DFT results

Q: What does r2SCAN meta-GGA give for AcRh2Ge (Cmcm)?
A: The formation energy from the elements is -0.89 eV per atom.

Task: estimate the r2SCAN meta-GGA result for NbLuO4 (I4_1/amd).
Answer: formation energy from the elements -3.29 eV per atom

Task: estimate the HSE06 hybrid DFT result for Na6VO4(O2)2 (P21/m).
Answer: formation energy from the elements -1.56 eV per atom

Q: What does GGA-PBEsol give for Sr4NaB3N6 (Im-3m)?
A: The formation energy from the elements is -1.11 eV per atom.

Q: What does r2SCAN meta-GGA give for Sc2BiO2 (I4/mmm)?
A: The formation energy from the elements is -2.77 eV per atom.

Task: estimate the r2SCAN+rVV10 result for Ga4La3Ba (P2_1/m).
Answer: formation energy from the elements -0.61 eV per atom

Task: estimate the HSE06 hybrid DFT result for Mn2Ge3O8 (P4_332).
Answer: formation energy from the elements -1.80 eV per atom

Task: estimate the r2SCAN meta-GGA result for RbBa2Hf2TaO9 (Cmcm).
Answer: formation energy from the elements -3.36 eV per atom

Task: estimate the r2SCAN meta-GGA result for Cs3Sb4 (Cmcm).
Answer: formation energy from the elements -0.50 eV per atom

Task: estimate the r2SCAN meta-GGA result for Sn4Ni8AsTe7 (P6_3mc).
Answer: formation energy from the elements -0.23 eV per atom

Q: What does vdW-DF-cx give for CaSrN (F-43m)?
A: The formation energy from the elements is -0.75 eV per atom.

Task: estimate the r2SCAN+rVV10 result for B2SO6 (I-42m).
Answer: formation energy from the elements -1.94 eV per atom